First-principles data

compound	space group	functional	result
intermetallic CoNi₂Pd	#123	r²SCAN	states at the Fermi level per eV per atom of its element (Co 3d) 0.83; states at the Fermi level per eV per atom of its element (Ni 3d) 0.91; states at the Fermi level per eV per atom of its element (Pd 4d) 0.51
intermetallic La₅MgIn₄	#123	r²SCAN	states at the Fermi level per eV per atom of its element (La 5d) 0.98; states at the Fermi level per eV per atom of its element (La 4f) 0.092; states at the Fermi level per eV per atom of its element (In 5s) 0.041; states at the Fermi level per eV per atom of its element (In 5p) 0.36
CaRh₆Ge₃Si	#187	r²SCAN	states at the Fermi level per eV per atom of its element (Ca 3d) 0.16; states at the Fermi level per eV per atom of its element (Rh 4d) 0.54; states at the Fermi level per eV per atom of its element (Ge 4s) 0.042; states at the Fermi level per eV per atom of its element (Ge 4p) 0.15; states at the Fermi level per eV per atom of its element (Si 3p) 0.11
Ru2TiIn	P4/mmm	r²SCAN	states at the Fermi level per eV per atom of its element (Ru 4d) 1.02; states at the Fermi level per eV per atom of its element (Ti 3d) 0.40; states at the Fermi level per eV per atom of its element (In 5s) 0.047; states at the Fermi level per eV per atom of its element (In 5p) 0.27
intermetallic Sr₂CaPd	#63	r²SCAN	states at the Fermi level per eV per atom of its element (Sr 4d) 0.55; states at the Fermi level per eV per atom of its element (Ca 3d) 0.30; states at the Fermi level per eV per atom of its element (Pd 4d) 0.054
UGeSe	I4/mmm	r²SCAN	states at the Fermi level per eV per atom of its element (U 6d) 0.11; states at the Fermi level per eV per atom of its element (U 5f) 2.10; states at the Fermi level per eV per atom of its element (Ge 4s) 0.032; states at the Fermi level per eV per atom of its element (Ge 4p) 0.22; states at the Fermi level per eV per atom of its element (Se 4p) 0.12
intermetallic IrCu₄Zn	#65	r²SCAN	states at the Fermi level per eV per atom of its element (Ir 5d) 0.82; states at the Fermi level per eV per atom of its element (Cu 3d) 0.13; states at the Fermi level per eV per atom of its element (Zn 3d) 0.010
alpha-molybdenum monoboride	-	r²SCAN	states at the Fermi level per eV per atom of its element (Mo 4d) 0.52; states at the Fermi level per eV per atom of its element (B 2p) 0.077
Ba6AgZn5	Cmmm	r²SCAN	states at the Fermi level per eV per atom of its element (Ba 5d) 0.99; states at the Fermi level per eV per atom of its element (Ag 4d) 0.036; states at the Fermi level per eV per atom of its element (Zn 3d) 0.006
Mg6Pd2Ag	P-3m1	r²SCAN	states at the Fermi level per eV per atom of its element (Pd 4d) 0.14; states at the Fermi level per eV per atom of its element (Ag 4d) 0.033
Au₇In₂SnSb₂ (gold indium tin antimonide)	#12	r²SCAN	states at the Fermi level per eV per atom of its element (Au 5d) 0.084; states at the Fermi level per eV per atom of its element (In 5s) 0.089; states at the Fermi level per eV per atom of its element (In 5p) 0.31; states at the Fermi level per eV per atom of its element (Sn 5s) 0.084; states at the Fermi level per eV per atom of its element (Sn 5p) 0.61; states at the Fermi level per eV per atom of its element (Sb 5s) 0.033
Zr₆AsSe₂	#58	r²SCAN	states at the Fermi level per eV per atom of its element (Zr 4d) 0.95; states at the Fermi level per eV per atom of its element (As 4s) 0.007; states at the Fermi level per eV per atom of its element (As 4p) 0.049; states at the Fermi level per eV per atom of its element (Se 4p) 0.079
intermetallic Ni₉In₂Sn	#123	r²SCAN	states at the Fermi level per eV per atom of its element (Ni 3d) 0.89; states at the Fermi level per eV per atom of its element (In 5s) 0.11; states at the Fermi level per eV per atom of its element (In 5p) 0.16; states at the Fermi level per eV per atom of its element (Sn 5s) 0.078; states at the Fermi level per eV per atom of its element (Sn 5p) 0.20
intermetallic Sr₄In₅Sn₆	#36	r²SCAN	states at the Fermi level per eV per atom of its element (Sr 4d) 0.19; states at the Fermi level per eV per atom of its element (In 5s) 0.13; states at the Fermi level per eV per atom of its element (In 5p) 0.14; states at the Fermi level per eV per atom of its element (Sn 5s) 0.022; states at the Fermi level per eV per atom of its element (Sn 5p) 0.25
MgPd2Al	Fm-3m	r²SCAN	states at the Fermi level per eV per atom of its element (Pd 4d) 0.24; states at the Fermi level per eV per atom of its element (Al 3p) 0.56
Mg₂Rh₅GeB₂	#127	r²SCAN	states at the Fermi level per eV per atom of its element (Rh 4d) 0.27; states at the Fermi level per eV per atom of its element (Ge 4s) 0.004; states at the Fermi level per eV per atom of its element (Ge 4p) 0.12; states at the Fermi level per eV per atom of its element (B 2p) 0.083
UFeGeN	#129	r²SCAN	states at the Fermi level per eV per atom of its element (U 6d) 0.23; states at the Fermi level per eV per atom of its element (U 5f) 1.59; states at the Fermi level per eV per atom of its element (Fe 3d) 0.93; states at the Fermi level per eV per atom of its element (Ge 4s) 0.017; states at the Fermi level per eV per atom of its element (Ge 4p) 0.27; states at the Fermi level per eV per atom of its element (N 2p) 0.037
intermetallic Ni₄Pt₅	#139	r²SCAN	states at the Fermi level per eV per atom of its element (Ni 3d) 1.55; states at the Fermi level per eV per atom of its element (Pt 5d) 0.75
Sc₄SbSe₂	#63	r²SCAN	states at the Fermi level per eV per atom of its element (Sc 3d) 0.94; states at the Fermi level per eV per atom of its element (Sb 5s) 0.006; states at the Fermi level per eV per atom of its element (Sb 5p) 0.054; states at the Fermi level per eV per atom of its element (Se 4p) 0.043
intermetallic Ca₄MgIn₃	#166	r²SCAN	states at the Fermi level per eV per atom of its element (Ca 3d) 0.35; states at the Fermi level per eV per atom of its element (In 5s) 0.028; states at the Fermi level per eV per atom of its element (In 5p) 0.52
Ti₂WGe₂ (titanium tungsten germanide)	#127	r²SCAN	states at the Fermi level per eV per atom of its element (Ti 3d) 0.45; states at the Fermi level per eV per atom of its element (W 5d) 0.46; states at the Fermi level per eV per atom of its element (Ge 4s) 0.004; states at the Fermi level per eV per atom of its element (Ge 4p) 0.064
Ag₃MnCr₈S₁₆ (silver manganese chromium sulfide)	#160	r²SCAN	states at the Fermi level per eV per atom of its element (Ag 4d) 0.26; states at the Fermi level per eV per atom of its element (Mn 3d) 0.23; states at the Fermi level per eV per atom of its element (Cr 3d) 0.30; states at the Fermi level per eV per atom of its element (S 3p) 0.36
Ca2AgAl7	P-4m2	r²SCAN	states at the Fermi level per eV per atom of its element (Ca 3d) 0.24; states at the Fermi level per eV per atom of its element (Ag 4d) 0.051; states at the Fermi level per eV per atom of its element (Al 3p) 0.19
intermetallic HfZnAl	#194	r²SCAN	states at the Fermi level per eV per atom of its element (Hf 5d) 0.69; states at the Fermi level per eV per atom of its element (Zn 3d) 0.017; states at the Fermi level per eV per atom of its element (Al 3p) 0.15
intermetallic NiRh₂Ir	#139	r²SCAN	states at the Fermi level per eV per atom of its element (Ni 3d) 1.16; states at the Fermi level per eV per atom of its element (Rh 4d) 0.94; states at the Fermi level per eV per atom of its element (Ir 5d) 0.81
RaCe₂Mn₂O₇ (radium cerium manganese oxide)	#139	r2SCAN+U	states at the Fermi level per eV per atom of its element (Ra 6d) 0.006; states at the Fermi level per eV per atom of its element (Ce 5d) 0.025; states at the Fermi level per eV per atom of its element (Ce 4f) 1.02; states at the Fermi level per eV per atom of its element (Mn 3d) 0.25; states at the Fermi level per eV per atom of its element (O 2p) 0.083
intermetallic LaCoIn	#12	r²SCAN	states at the Fermi level per eV per atom of its element (La 5d) 0.28; states at the Fermi level per eV per atom of its element (La 4f) 0.052; states at the Fermi level per eV per atom of its element (Co 3d) 0.76; states at the Fermi level per eV per atom of its element (In 5s) 0.017; states at the Fermi level per eV per atom of its element (In 5p) 0.31
intermetallic MoPt₆Zn	#123	r²SCAN	states at the Fermi level per eV per atom of its element (Mo 4d) 0.88; states at the Fermi level per eV per atom of its element (Pt 5d) 0.51; states at the Fermi level per eV per atom of its element (Zn 3d) 0.003
intermetallic Hf₃Zr₃Al₂	#155	r²SCAN	states at the Fermi level per eV per atom of its element (Hf 5d) 0.96; states at the Fermi level per eV per atom of its element (Zr 4d) 1.02; states at the Fermi level per eV per atom of its element (Al 3p) 0.28
ScPuSe₂ (scandium plutonium selenide)	#166	r²SCAN	states at the Fermi level per eV per atom of its element (Sc 3d) 0.85; states at the Fermi level per eV per atom of its element (Pu 6d) 0.24; states at the Fermi level per eV per atom of its element (Pu 5f) 2.39; states at the Fermi level per eV per atom of its element (Se 4p) 0.076
HfTi₂Ni₂Pd₂As₄	#6	r²SCAN	states at the Fermi level per eV per atom of its element (Hf 5d) 0.16; states at the Fermi level per eV per atom of its element (Ti 3d) 0.38; states at the Fermi level per eV per atom of its element (Ni 3d) 0.16; states at the Fermi level per eV per atom of its element (Pd 4d) 0.069; states at the Fermi level per eV per atom of its element (As 4s) 0.004; states at the Fermi level per eV per atom of its element (As 4p) 0.064
FeAl₆Ge₂ (iron aluminum germanide)	#189	r²SCAN	states at the Fermi level per eV per atom of its element (Fe 3d) 0.33; states at the Fermi level per eV per atom of its element (Al 3p) 0.099; states at the Fermi level per eV per atom of its element (Ge 4s) 0.009; states at the Fermi level per eV per atom of its element (Ge 4p) 0.15